compound	space group	theory	ab-plane effective electron mass [m0]	effective electron mass in the c direction [m0]
NaLi2VS4	I-42m, tetragonal	DFT (r2SCAN)	2.4	2.1